DFT results

Task: estimate the transition-state theory on RPBE//r²SCAN+rVV10 result for the reaction O-SiH3* + H2O2 → O-SiH2(OH)* + H2O (oxidant's insertion; following O-H* + SiH3(NiPr2) → O-SiH3* + HNiPr2; the grafted Si is bonded to one O of the surface) on hydroxylated (101) surface of α-cristobalite SiO2, 4.9 OH nm⁻², all single silanols (slab model with a 1.63 nm² lateral cell) (remark: not checked against measurements).
Answer: log k (base 10, s⁻¹) referenced to the adsorbed state, T = 300 °C 5.8 and log k (base 10, s⁻¹) referenced to the adsorbed state, T = 400 °C 6.6